Relaxed structures from a DFT study of interstitial N at the C core of the basal 30° Shockley partial in SiC (P63mc)

They can include metastable forms and reference structures, such as a clean host or a free molecule. Learned potentials proposed many of the starting structures, and made any amorphous part.

The defect in the dipole's cell (C448NSi448, net moment 1 μB), relaxed in r2SCAN:
897
Lattice="19.1785 -20.1684 -0.681 18.2296 20.1684 0.7312 0 0 12.3107" pbc="T T T"
C 19.06 -2.835 0.149
Si 20.824 -2.199 0.126
C 15.406 -0.332 0.076
Si 11.86 0.272 0.054
C 17.263 -17.957 0.196
Si 20.82 -17.327 0.205
C 20.902 -5.353 0.237
Si 19.111 -4.73 0.222
C 24.436 -2.8 0.181
Si 15.498 -2.221 0.179
Si 26.211 -2.137 0.195
C 15.548 -15.435 0.286
C 20.877 -15.437 0.255
Si 19.105 -14.806 0.263
C 19.137 -12.912 0.291
C 24.496 -12.921 0.318
Si 15.583 -12.289 0.323
Si 20.921 -12.287 0.294
C 15.593 -10.405 0.321
C 20.932 -10.396 0.303
Si 17.37 -9.772 0.299
Si 22.713 -9.76 0.325
C 12.035 -7.892 0.347
C 17.365 -7.88 0.279
C 22.708 -7.86 0.317
Si 15.585 -7.262 0.291
Si 20.921 -7.244 0.281
C 15.567 -5.377 0.261
Si 13.787 -4.755 0.298
Si 24.477 -4.696 0.276
C 13.746 -2.861 0.255
C 13.804 -12.905 0.362
C 10.258 -10.39 0.422
C 26.287 -10.401 0.387
Si 12.038 -9.775 0.37
Si 10.256 -7.282 0.409
Si 26.287 -7.212 0.393
C 10.253 -5.407 0.411
C 26.283 -5.3 0.358
Si 10.245 -2.331 0.35
Si 28.071 -9.769 0.453
C 28.068 -7.856 0.478
Si 8.48 -4.778 0.496
Si 29.896 -4.7 0.544
C 8.482 -2.9 0.548
C 31.673 -5.352 0.598
C 29.94 -2.803 0.604
C 3.216 -2.843 0.675
Si 4.992 -2.215 0.663
Si 31.753 -2.193 0.692
Si 8.61 0.26 0.707
C 5.025 -0.321 0.796
C 31.878 -0.298 0.839
Si 3.292 0.318 0.803
Si 35.414 0.321 0.844
Si 30.141 0.343 0.911
C 3.406 2.209 0.887
C 8.824 2.128 1.014
C 30.2 2.242 1.025
Si 7.027 2.8 0.955
Si 33.734 2.845 0.963
C 7.078 4.694 1.006
Si 5.292 5.346 0.972
Si 7.108 7.864 1.046
Si 28.479 2.972 1.141
Si 10.694 5.298 1.129
Si 32.014 5.374 1.068
C 10.688 7.212 1.129
C 28.489 4.828 1.161
Si 26.709 5.422 1.238
C 26.708 7.299 1.229
Si 12.472 7.85 1.207
Si 28.487 7.905 1.169
C 12.465 9.751 1.217
Si 24.927 10.403 1.224
C 24.931 12.286 1.219
Si 12.473 12.921 1.25
C 25 2.253 1.313
C 12.494 4.682 1.258
C 23.183 4.755 1.319
Si 16.078 5.348 1.325
Si 21.406 5.374 1.339
C 16.053 7.244 1.283
C 21.385 7.266 1.308
Si 17.828 7.876 1.303
Si 23.154 7.899 1.282
C 17.818 9.765 1.292
C 23.15 9.779 1.264
Si 14.249 10.388 1.262
Si 19.597 10.4 1.292
C 14.254 12.289 1.284
C 19.604 12.293 1.301
Si 17.827 12.915 1.31
Si 23.16 12.913 1.269
C 17.852 14.804 1.343
C 23.176 14.796 1.302
Si 16.08 15.437 1.342
Si 21.409 15.433 1.341
Si 25.077 0.353 1.434
C 14.34 2.187 1.415
C 19.711 2.216 1.423
Si 12.518 2.785 1.35
Si 17.922 2.837 1.421
Si 23.226 2.866 1.368
C 17.867 4.726 1.355
C 16.129 17.333 1.405
Si 17.918 17.964 1.424
C 23.348 -0.297 1.522
Si 19.815 0.321 1.528
C 17.994 19.859 1.506
C 18.069 -0.323 1.564
Si 14.463 0.294 1.589
C 19.92 -17.957 1.729
Si 18.158 -17.328 1.744
C 16.403 -2.849 1.716
C 21.737 -2.823 1.688
Si 18.159 -2.212 1.675
Si 23.506 -2.181 1.685
C 12.68 -0.357 1.681
C 18.209 -15.438 1.796
Si 16.441 -14.805 1.825
Si 21.784 -14.812 1.803
C 21.815 -12.913 1.831
Si 18.249 -12.289 1.834
C 18.26 -10.402 1.837
Si 20.039 -9.767 1.838
C 14.698 -7.884 1.839
C 20.033 -7.872 1.822
Si 18.251 -7.254 1.811
C 18.232 -5.366 1.772
C 23.586 -5.334 1.817
Si 16.448 -4.742 1.781
Si 21.787 -4.718 1.77
C 27.209 -2.722 1.815
Si 12.837 -2.239 1.792
C 16.468 -12.913 1.853
Si 12.923 -12.276 1.91
Si 23.603 -12.291 1.855
C 12.929 -10.399 1.901
C 23.609 -10.394 1.871
Si 14.704 -9.774 1.862
Si 25.394 -9.759 1.916
C 25.389 -7.848 1.921
Si 12.918 -7.27 1.874
Si 23.6 -7.23 1.86
C 12.901 -5.385 1.854
Si 11.122 -4.765 1.937
Si 27.193 -4.655 1.903
C 11.079 -2.848 1.945
Si 9.365 -9.774 1.969
C 9.363 -7.898 1.953
Si 7.591 -7.273 2.019
Si 28.967 -7.225 2.035
C 7.599 -5.397 2.045
C 28.977 -5.319 2.052
Si 5.838 -4.747 2.109
Si 7.655 -2.255 2.137
Si 29.052 -2.16 2.144
Si 32.581 -4.724 2.162
C 5.87 -2.853 2.175
C 32.631 -2.827 2.23
Si 2.342 -2.207 2.227
Si 34.429 -2.202 2.271
C 7.782 -0.363 2.268
C 2.399 -0.312 2.318
Si 0.652 0.32 2.33
Si 5.994 0.293 2.316
Si 27.636 0.551 2.346
C 34.515 -0.307 2.371
Si 32.758 0.328 2.405
Si 4.329 2.825 2.443
C 29.273 -0.294 2.455
C 6.108 2.181 2.463
C 32.841 2.218 2.498
C 4.385 4.718 2.496
Si 9.773 2.729 2.633
Si 31.089 2.861 2.566
C 9.787 4.647 2.635
C 31.122 4.749 2.613
Si 7.995 5.312 2.568
C 8.005 7.223 2.59
C 27.62 2.369 2.704
Si 29.368 5.418 2.692
C 29.376 7.295 2.7
Si 9.791 7.849 2.657
C 9.787 9.754 2.682
Si 11.57 10.39 2.747
Si 25.853 2.919 2.822
C 25.827 4.792 2.795
Si 13.395 5.327 2.798
Si 24.055 5.399 2.842
C 13.375 7.229 2.761
C 18.722 7.256 2.848
C 24.043 7.284 2.819
Si 15.154 7.864 2.81
Si 20.494 7.886 2.844
Si 25.817 7.905 2.774
C 15.144 9.757 2.807
C 20.487 9.772 2.829
C 25.815 9.78 2.755
Si 16.926 10.393 2.829
Si 22.263 10.405 2.808
C 11.57 12.298 2.774
C 16.932 12.29 2.844
C 22.269 12.294 2.811
Si 15.153 12.914 2.832
Si 20.496 12.916 2.841
C 11.603 2.132 2.892
C 22.361 2.231 2.926
Si 15.242 2.821 2.942
Si 20.581 2.849 2.947
C 15.192 4.711 2.864
C 20.529 4.737 2.89
Si 18.747 5.361 2.886
C 15.178 14.806 2.865
C 20.517 14.803 2.875
Si 18.748 15.436 2.892
C 26.057 -0.247 2.988
Si 22.454 0.336 3.041
C 17.043 2.205 2.968
C 18.791 17.33 2.953
C 15.419 -0.338 3.115
C 20.71 -0.311 3.084
Si 17.163 0.309 3.077
C 19.061 -2.836 3.226
Si 15.505 -2.227 3.242
Si 20.823 -2.199 3.205
C 17.262 -17.957 3.274
Si 20.826 -17.331 3.28
C 20.881 -15.441 3.332
Si 19.108 -14.809 3.34
C 15.572 -5.381 3.334
C 20.902 -5.354 3.316
Si 19.113 -4.731 3.299
C 13.758 -2.875 3.311
C 24.452 -2.787 3.258
Si 26.239 -2.118 3.279
Si 11.796 0.249 3.278
C 15.548 -15.435 3.363
C 13.805 -12.905 3.438
C 19.138 -12.913 3.368
C 24.497 -12.922 3.396
Si 15.584 -12.29 3.399
Si 20.923 -12.289 3.37
C 15.594 -10.406 3.395
C 20.932 -10.398 3.38
Si 12.038 -9.778 3.446
Si 17.37 -9.774 3.376
Si 22.714 -9.763 3.402
C 12.035 -7.897 3.424
C 17.366 -7.882 3.355
C 22.708 -7.862 3.394
Si 15.588 -7.265 3.368
Si 20.922 -7.245 3.359
C 26.285 -5.3 3.434
Si 13.793 -4.765 3.369
Si 24.483 -4.69 3.353
C 10.257 -10.392 3.499
C 26.288 -10.404 3.465
Si 28.071 -9.769 3.531
Si 10.254 -7.292 3.477
Si 26.287 -7.212 3.469
C 10.25 -5.423 3.48
C 28.068 -7.857 3.555
Si 8.48 -4.791 3.585
Si 29.894 -4.701 3.627
Si 10.234 -2.32 3.587
C 31.673 -5.353 3.677
C 8.477 -2.917 3.655
C 3.217 -2.842 3.748
C 29.936 -2.805 3.694
Si 4.996 -2.219 3.736
Si 31.747 -2.189 3.777
C 5.068 -0.324 3.828
C 31.857 -0.295 3.936
Si 3.315 0.314 3.856
Si 8.587 0.262 3.888
Si 35.415 0.321 3.923
Si 30.1 0.351 4.006
C 3.417 2.204 3.961
Si 7.028 2.804 4.038
Si 33.734 2.845 4.041
C 8.807 2.138 4.103
C 30.203 2.24 4.109
C 7.077 4.696 4.085
Si 5.294 5.345 4.05
Si 32.015 5.373 4.145
Si 7.109 7.86 4.123
C 10.221 -0.509 4.161
Si 28.473 2.928 4.228
C 28.485 4.803 4.243
Si 10.698 5.295 4.203
C 10.69 7.209 4.205
Si 28.486 7.905 4.247
C 12.503 4.684 4.329
Si 26.711 5.416 4.316
C 26.708 7.295 4.307
Si 12.473 7.85 4.285
C 12.465 9.751 4.295
C 23.15 9.779 4.342
Si 14.249 10.388 4.34
Si 24.927 10.402 4.302
C 24.93 12.284 4.297
Si 12.473 12.921 4.327
Si 23.16 12.912 4.346
C 25 2.262 4.387
Si 12.54 2.791 4.418
Si 23.227 2.867 4.443
C 17.867 4.725 4.432
C 23.183 4.755 4.396
Si 16.078 5.347 4.402
Si 21.405 5.374 4.417
C 16.052 7.244 4.36
C 21.384 7.266 4.385
Si 17.828 7.875 4.381
Si 23.154 7.899 4.36
C 17.818 9.765 4.37
Si 19.597 10.4 4.37
C 14.253 12.289 4.361
C 19.604 12.293 4.379
Si 17.828 12.914 4.388
C 17.853 14.804 4.422
C 23.175 14.795 4.378
Si 16.081 15.437 4.42
Si 21.41 15.433 4.418
Si 25.117 0.37 4.495
C 14.363 2.187 4.486
C 19.711 2.216 4.501
Si 17.922 2.836 4.498
C 16.13 17.332 4.482
Si 17.918 17.963 4.503
C 18.063 -0.322 4.639
C 23.368 -0.288 4.583
Si 14.553 0.292 4.641
Si 19.811 0.32 4.604
C 17.992 19.859 4.586
Si 18.159 -2.211 4.75
C 12.862 -0.377 4.718
C 19.924 -17.96 4.805
Si 18.16 -17.33 4.821
C 18.233 -5.367 4.849
Si 21.789 -4.716 4.847
C 16.403 -2.85 4.789
C 21.74 -2.82 4.763
Si 23.511 -2.173 4.758
C 18.21 -15.44 4.873
Si 16.442 -14.806 4.902
Si 21.784 -14.81 4.881
C 16.468 -12.914 4.93
C 21.814 -12.913 4.909
Si 18.249 -12.291 4.911
Si 23.604 -12.293 4.932
C 18.26 -10.403 4.915
C 23.61 -10.396 4.948
Si 14.709 -9.782 4.939
Si 20.039 -9.768 4.915
C 14.711 -7.899 4.917
C 20.034 -7.873 4.899
Si 18.252 -7.255 4.888
Si 23.6 -7.23 4.936
C 12.936 -5.43 4.928
C 23.587 -5.335 4.891
Si 16.449 -4.744 4.857
C 27.199 -2.732 4.896
Si 12.888 -2.273 4.856
Si 12.924 -12.277 4.987
C 12.93 -10.401 4.978
Si 9.365 -9.776 5.046
Si 25.394 -9.76 4.993
C 9.364 -7.9 5.029
C 25.39 -7.847 4.998
Si 12.935 -7.295 4.95
Si 11.162 -4.849 5
Si 27.191 -4.658 4.981
C 11.18 -3.019 4.993
Si 7.59 -7.277 5.099
Si 28.966 -7.227 5.113
C 7.594 -5.403 5.127
C 28.974 -5.323 5.131
Si 5.832 -4.753 5.189
Si 32.583 -4.725 5.239
Si 7.608 -2.249 5.216
Si 29.023 -2.149 5.223
C 5.847 -2.867 5.256
C 32.635 -2.83 5.306
Si 2.351 -2.208 5.305
Si 34.431 -2.202 5.347
C 7.619 -0.358 5.348
C 2.426 -0.312 5.387
C 34.521 -0.308 5.446
Si 0.665 0.318 5.404
Si 5.928 0.303 5.399
C 29.161 -0.263 5.516
Si 32.769 0.33 5.474
C 6.095 2.189 5.541
Si 4.326 2.833 5.521
C 32.844 2.22 5.575
Si 31.093 2.863 5.64
C 4.383 4.722 5.573
Si 8.001 5.308 5.645
Si 9.799 2.733 5.697
C 9.796 4.647 5.71
C 31.124 4.751 5.69
C 8.007 7.22 5.668
Si 9.792 7.846 5.735
C 27.591 2.373 5.777
Si 29.37 5.42 5.761
C 13.374 7.225 5.84
C 29.376 7.296 5.774
C 9.787 9.753 5.76
C 25.815 9.779 5.833
Si 11.57 10.39 5.825
C 10.264 -0.528 5.924
C 11.645 2.145 5.948
Si 25.838 2.929 5.897
C 15.192 4.711 5.944
C 25.821 4.799 5.875
Si 13.394 5.321 5.879
Si 24.051 5.402 5.92
C 18.722 7.255 5.926
C 24.041 7.285 5.896
Si 15.154 7.863 5.888
Si 20.494 7.885 5.922
Si 25.817 7.904 5.851
C 15.144 9.756 5.885
C 20.487 9.772 5.907
Si 16.925 10.393 5.907
Si 22.263 10.405 5.887
C 11.57 12.298 5.851
C 16.932 12.289 5.922
C 22.27 12.294 5.89
Si 15.153 12.913 5.91
Si 20.497 12.917 5.919
C 15.179 14.805 5.943
C 25.95 -0.285 6.045
C 17.046 2.205 6.049
C 22.364 2.231 6.004
Si 15.244 2.821 6.021
Si 20.583 2.848 6.025
C 20.53 4.737 5.967
Si 18.748 5.361 5.964
C 20.519 14.804 5.953
Si 18.75 15.436 5.97
C 18.796 17.331 6.031
Si 22.464 0.336 6.11
Si 27.591 0.555 6.141
C 15.439 -0.338 6.205
C 20.715 -0.311 6.159
Si 11.899 0.254 6.17
Si 17.174 0.31 6.166
C 19.061 -2.835 6.304
C 24.435 -2.8 6.337
Si 15.518 -2.228 6.322
Si 20.825 -2.199 6.282
C 17.263 -17.957 6.351
Si 20.825 -17.331 6.358
C 15.548 -15.435 6.441
C 20.88 -15.44 6.409
Si 19.107 -14.808 6.417
C 19.138 -12.913 6.446
Si 20.922 -12.288 6.448
C 17.369 -7.884 6.434
Si 15.592 -7.269 6.446
Si 20.922 -7.244 6.436
C 15.579 -5.385 6.413
C 20.903 -5.354 6.393
Si 13.802 -4.774 6.444
Si 19.112 -4.73 6.377
Si 24.476 -4.696 6.431
C 13.778 -2.885 6.391
Si 26.211 -2.137 6.35
C 13.804 -12.905 6.517
C 24.499 -12.925 6.474
Si 15.584 -12.291 6.478
C 15.595 -10.408 6.475
C 20.932 -10.397 6.457
C 26.288 -10.404 6.542
Si 12.039 -9.781 6.525
Si 17.372 -9.775 6.454
Si 22.714 -9.761 6.479
C 12.038 -7.902 6.502
C 22.708 -7.86 6.471
Si 26.286 -7.212 6.548
C 26.283 -5.3 6.513
Si 10.272 -2.343 6.472
C 10.257 -10.393 6.578
Si 28.071 -9.77 6.608
C 28.068 -7.857 6.634
Si 10.254 -7.302 6.558
C 10.252 -5.439 6.552
Si 8.487 -4.785 6.653
Si 29.896 -4.7 6.7
C 8.499 -2.902 6.704
C 31.673 -5.353 6.754
C 3.22 -2.843 6.832
C 29.94 -2.803 6.76
Si 4.999 -2.218 6.821
Si 31.752 -2.193 6.847
Si 8.68 0.238 6.806
C 5.061 -0.324 6.927
Si 3.314 0.315 6.947
C 31.877 -0.298 6.995
Si 35.414 0.32 6.999
C 3.414 2.205 7.039
Si 30.14 0.343 7.066
Si 7.044 2.787 7.108
Si 33.734 2.845 7.119
Si 5.298 5.34 7.128
C 8.846 2.11 7.159
C 30.2 2.242 7.181
C 7.087 4.684 7.161
Si 32.014 5.373 7.224
Si 7.11 7.86 7.2
Si 28.479 2.972 7.296
C 28.489 4.827 7.317
Si 10.697 5.29 7.285
C 10.689 7.207 7.284
Si 28.487 7.903 7.325
C 12.499 4.676 7.413
Si 26.709 5.421 7.394
C 16.053 7.244 7.438
C 26.707 7.298 7.385
Si 12.472 7.849 7.363
Si 23.154 7.898 7.438
C 12.465 9.75 7.373
C 17.818 9.765 7.448
C 23.15 9.779 7.42
Si 14.249 10.387 7.418
Si 19.597 10.4 7.448
Si 24.927 10.401 7.381
C 14.253 12.288 7.439
C 24.931 12.284 7.378
Si 12.473 12.921 7.405
Si 23.16 12.912 7.427
C 25 2.253 7.468
Si 12.531 2.777 7.499
Si 23.226 2.866 7.524
C 17.867 4.725 7.511
C 23.183 4.754 7.475
Si 16.078 5.348 7.48
Si 21.405 5.374 7.495
C 21.384 7.266 7.463
Si 17.828 7.875 7.459
C 19.604 12.293 7.457
Si 17.828 12.914 7.466
C 17.852 14.804 7.499
C 23.177 14.795 7.461
Si 16.08 15.437 7.497
Si 21.411 15.433 7.498
Si 25.076 0.353 7.59
C 14.356 2.184 7.566
C 19.712 2.216 7.579
Si 17.923 2.836 7.577
C 16.13 17.333 7.56
Si 17.919 17.963 7.58
C 12.787 -0.379 7.748
C 18.07 -0.322 7.721
C 23.347 -0.297 7.678
Si 14.523 0.29 7.708
Si 19.816 0.321 7.684
C 17.994 19.859 7.66
C 21.735 -2.822 7.845
Si 18.16 -2.211 7.831
Si 23.505 -2.181 7.841
C 19.922 -17.958 7.882
Si 18.159 -17.328 7.898
C 18.233 -5.367 7.928
Si 16.45 -4.743 7.936
Si 21.787 -4.718 7.926
C 16.405 -2.849 7.873
Si 12.875 -2.268 7.912
C 18.209 -15.439 7.951
Si 16.442 -14.806 7.98
Si 21.783 -14.811 7.957
C 16.469 -12.914 8.009
C 21.814 -12.912 7.986
Si 18.249 -12.29 7.989
Si 23.601 -12.289 8.008
C 18.261 -10.403 7.993
C 23.608 -10.393 8.024
Si 14.708 -9.779 8.017
Si 20.039 -9.767 7.992
C 14.707 -7.893 7.994
C 20.034 -7.872 7.977
Si 12.929 -7.286 8.027
Si 18.252 -7.255 7.966
Si 23.6 -7.23 8.015
C 12.925 -5.41 8.003
C 23.585 -5.334 7.972
C 11.143 -2.944 8.007
C 27.208 -2.722 7.97
Si 12.923 -12.277 8.066
C 12.93 -10.401 8.057
Si 9.365 -9.775 8.126
Si 25.393 -9.759 8.07
C 9.365 -7.899 8.111
C 25.389 -7.847 8.076
Si 11.15 -4.817 8.052
Si 27.193 -4.655 8.058
Si 7.593 -7.272 8.176
Si 28.967 -7.225 8.19
C 7.604 -5.393 8.203
C 28.977 -5.319 8.207
Si 5.842 -4.743 8.266
Si 32.581 -4.724 8.317
C 5.882 -2.849 8.334
Si 7.671 -2.239 8.292
Si 29.052 -2.16 8.3
C 32.631 -2.827 8.385
Si 2.345 -2.207 8.382
Si 34.429 -2.202 8.426
C 7.797 -0.345 8.417
C 2.409 -0.311 8.463
C 34.516 -0.307 8.526
Si 0.657 0.32 8.48
Si 5.998 0.297 8.46
Si 27.636 0.551 8.502
C 29.273 -0.294 8.611
Si 32.758 0.328 8.56
C 6.105 2.187 8.614
Si 4.327 2.828 8.595
C 32.841 2.219 8.653
Si 31.089 2.861 8.722
C 4.384 4.72 8.65
Si 7.997 5.309 8.724
C 8.007 7.222 8.745
Si 9.771 2.708 8.781
C 9.792 4.635 8.789
C 31.122 4.749 8.769
Si 29.368 5.418 8.848
Si 9.792 7.847 8.812
C 9.787 9.753 8.837
C 27.62 2.37 8.859
C 13.374 7.225 8.917
C 29.376 7.295 8.856
Si 25.817 7.905 8.93
C 25.816 9.779 8.912
Si 11.569 10.39 8.902
C 11.57 12.298 8.929
C 11.616 2.096 9.037
Si 25.852 2.919 8.978
C 15.192 4.711 9.02
C 20.529 4.737 9.046
C 25.827 4.792 8.951
Si 13.394 5.322 8.955
Si 18.747 5.361 9.042
Si 24.054 5.398 8.998
C 18.722 7.255 9.004
C 24.043 7.284 8.974
Si 15.154 7.863 8.966
Si 20.494 7.885 9
C 15.144 9.756 8.963
C 20.486 9.772 8.985
Si 16.925 10.393 8.985
Si 22.263 10.405 8.964
C 16.932 12.29 8.999
C 22.269 12.293 8.967
Si 15.153 12.913 8.988
Si 20.496 12.916 8.997
C 15.178 14.806 9.02
C 20.517 14.803 9.03
Si 18.749 15.436 9.048
C 26.057 -0.247 9.144
C 17.044 2.205 9.125
C 22.36 2.231 9.082
Si 15.245 2.821 9.099
Si 20.581 2.848 9.104
C 18.793 17.33 9.108
C 20.707 -0.311 9.243
Si 17.163 0.309 9.239
Si 22.452 0.336 9.198
C 15.418 -0.334 9.279
Si 11.97 0.221 9.282
C 17.263 -17.957 9.428
Si 20.823 -17.329 9.434
C 19.057 -2.835 9.386
C 24.452 -2.787 9.413
Si 15.503 -2.224 9.4
Si 20.821 -2.199 9.362
Si 26.239 -2.118 9.434
C 15.549 -15.435 9.518
C 20.879 -15.438 9.487
Si 19.106 -14.807 9.495
C 19.137 -12.912 9.524
Si 20.921 -12.287 9.525
C 20.931 -10.396 9.535
Si 17.371 -9.773 9.532
C 17.367 -7.881 9.511
C 22.708 -7.861 9.55
Si 15.588 -7.265 9.524
Si 20.921 -7.244 9.515
C 15.571 -5.379 9.491
C 20.901 -5.354 9.472
Si 13.792 -4.764 9.525
Si 19.11 -4.73 9.456
Si 24.482 -4.69 9.508
C 13.753 -2.869 9.468
C 13.805 -12.905 9.595
C 24.491 -12.912 9.551
Si 15.584 -12.29 9.555
C 15.594 -10.407 9.553
C 26.287 -10.402 9.619
Si 12.038 -9.777 9.602
Si 22.713 -9.761 9.557
C 12.038 -7.896 9.58
Si 10.258 -7.286 9.633
Si 26.287 -7.211 9.624
C 10.263 -5.412 9.63
C 26.285 -5.3 9.589
Si 10.326 -2.433 9.594
N 10.59 -0.744 9.57
C 10.257 -10.389 9.657
Si 28.071 -9.769 9.685
C 28.068 -7.856 9.71
Si 8.489 -4.775 9.736
C 31.673 -5.352 9.832
Si 29.894 -4.701 9.782
C 8.521 -2.882 9.798
C 29.936 -2.805 9.849
C 3.218 -2.841 9.903
Si 4.997 -2.214 9.89
Si 31.747 -2.188 9.932
C 5.059 -0.318 9.978
Si 3.309 0.317 10.007
C 31.858 -0.294 10.091
Si 35.416 0.321 10.076
Si 8.412 0.354 10.108
C 3.412 2.208 10.115
Si 30.101 0.351 10.161
Si 6.994 2.843 10.191
Si 33.734 2.845 10.196
C 7.061 4.722 10.241
Si 5.283 5.359 10.206
C 8.761 2.202 10.251
C 30.203 2.24 10.265
Si 32.015 5.374 10.301
Si 7.107 7.863 10.277
Si 28.474 2.928 10.383
C 28.485 4.803 10.398
Si 10.695 5.291 10.358
C 10.688 7.208 10.36
Si 12.471 7.848 10.44
Si 28.487 7.907 10.403
C 25 2.262 10.543
C 12.497 4.676 10.483
Si 26.712 5.416 10.472
C 16.052 7.243 10.516
C 21.385 7.267 10.54
C 26.709 7.296 10.462
Si 17.828 7.875 10.536
Si 23.154 7.899 10.515
C 12.464 9.75 10.45
C 17.818 9.764 10.526
C 23.151 9.779 10.497
Si 14.248 10.387 10.495
Si 19.597 10.399 10.526
Si 24.928 10.403 10.458
C 14.253 12.288 10.517
C 19.604 12.293 10.535
C 24.931 12.286 10.453
Si 12.473 12.921 10.483
Si 17.827 12.914 10.544
Si 23.16 12.913 10.501
C 23.176 14.797 10.533
C 14.36 2.191 10.644
Si 12.53 2.779 10.576
Si 23.227 2.867 10.599
C 17.865 4.725 10.589
C 23.183 4.755 10.552
Si 16.076 5.346 10.559
Si 21.406 5.375 10.572
C 17.852 14.804 10.577
Si 16.081 15.437 10.575
Si 21.41 15.434 10.573
C 16.13 17.332 10.637
C 23.368 -0.288 10.738
Si 25.116 0.37 10.651
C 19.708 2.215 10.658
Si 17.919 2.835 10.656
Si 17.919 17.964 10.657
C 17.995 19.859 10.738
C 9.929 -0.301 10.754
C 18.052 -0.321 10.804
Si 14.542 0.3 10.816
Si 19.806 0.32 10.764
C 21.74 -2.82 10.919
Si 18.151 -2.21 10.91
Si 23.51 -2.173 10.913
C 12.84 -0.347 10.893
C 19.923 -17.958 10.961
Si 18.159 -17.329 10.977
C 18.209 -15.439 11.029
Si 21.777 -14.804 11.037
Si 18.25 -7.253 11.045
C 18.228 -5.365 11.006
C 23.586 -5.334 11.047
Si 16.443 -4.739 11.016
Si 21.789 -4.716 11.002
C 16.391 -2.844 10.953
Si 12.876 -2.249 11.015
Si 16.441 -14.806 11.058
C 16.468 -12.913 11.087
C 21.811 -12.908 11.064
Si 12.924 -12.275 11.143
Si 18.249 -12.289 11.067
Si 23.6 -12.287 11.088
C 12.93 -10.398 11.135
C 18.26 -10.401 11.071
C 23.608 -10.392 11.104
Si 14.708 -9.778 11.095
Si 20.039 -9.767 11.071
Si 25.393 -9.758 11.149
C 14.708 -7.894 11.072
C 20.032 -7.871 11.055
Si 12.932 -7.285 11.107
Si 23.6 -7.229 11.092
C 12.931 -5.416 11.087
Si 27.191 -4.658 11.137
C 27.2 -2.732 11.051
Si 9.367 -9.768 11.203
C 9.367 -7.887 11.188
C 25.39 -7.846 11.153
Si 11.16 -4.827 11.164
C 11.162 -2.983 11.151
Si 7.591 -7.27 11.251
Si 28.966 -7.227 11.268
C 7.597 -5.394 11.275
C 28.975 -5.323 11.286
Si 5.832 -4.747 11.341
Si 32.583 -4.725 11.394
C 5.851 -2.861 11.406
Si 7.612 -2.225 11.369
Si 29.023 -2.149 11.379
C 32.636 -2.83 11.461
Si 2.349 -2.206 11.459
Si 34.431 -2.202 11.502
C 2.422 -0.31 11.542
C 7.522 -0.335 11.574
C 34.523 -0.307 11.601
Si 0.662 0.319 11.559
Si 5.86 0.321 11.579
Si 32.77 0.33 11.629
C 29.162 -0.263 11.671
C 6.071 2.208 11.698
C 32.844 2.22 11.73
Si 4.309 2.846 11.679
C 4.373 4.733 11.729
Si 31.093 2.863 11.796
C 31.124 4.751 11.846
Si 7.992 5.319 11.801
C 8.004 7.228 11.824
C 27.591 2.373 11.932
Si 9.775 2.748 11.857
C 9.787 4.658 11.869
Si 29.37 5.421 11.917
C 29.377 7.297 11.93
Si 9.791 7.848 11.89
C 9.787 9.754 11.915
C 25.822 4.799 12.03
Si 13.39 5.319 12.033
C 13.372 7.224 11.994
Si 15.153 7.862 12.043
Si 25.818 7.907 12.007
C 15.143 9.756 12.04
C 25.817 9.782 11.988
Si 11.57 10.39 11.98
Si 22.263 10.405 12.041
C 11.57 12.298 12.007
C 22.269 12.295 12.044
C 11.62 2.155 12.11
Si 25.838 2.93 12.053
C 15.189 4.711 12.101
C 20.53 4.737 12.123
Si 18.747 5.361 12.119
Si 24.052 5.403 12.075
C 18.722 7.255 12.081
C 24.042 7.287 12.052
Si 20.495 7.886 12.077
C 20.487 9.772 12.062
Si 16.925 10.392 12.062
C 16.932 12.289 12.077
Si 15.153 12.913 12.065
Si 20.496 12.917 12.074
C 15.179 14.805 12.098
C 20.518 14.804 12.107
Si 18.749 15.437 12.125
C 10.193 -0.503 12.236
C 25.951 -0.285 12.199
C 17.039 2.205 12.207
C 22.364 2.231 12.159
Si 15.237 2.821 12.18
Si 20.582 2.848 12.181
C 18.794 17.331 12.186
C 20.715 -0.311 12.315
Si 17.155 0.31 12.333
Si 22.463 0.336 12.265
Si 27.591 0.555 12.296
